{"formula": "bare Mo(110) versus amorphous Si3N4 with 4.3 NH2 and 4.3 NH per nm²", "case": "initial uptake of MoCl5 after the inhibitor trimethylamine (100 Pa; a layer with a one-molecule gap in each cell wherever it stays), P_prec = 10 Pa", "xc": "transition-state theory on rev-vdW-DF2//r²SCAN+rVV10 (no better than guessing on published processes)", "remark": "this method missed its lab check on sticking probabilities; first steps on ideal surfaces, not a film's selectivity; one patch of a glass that a learned potential made; the limits are for a further step that takes 1 s or no time; the slab has a lower form; this approach missed its lab check on selectivity; uptake on Mo(110) may be too high; uptake on Si3N4 may be too high", "minimum log10 ratio of the uptake rate on Mo(110) to that on Si3N4 at 550 °C": 0.4, "upper limit of log10 of the uptake rate on Mo(110) over that on Si3N4 at 550 °C": 1.4}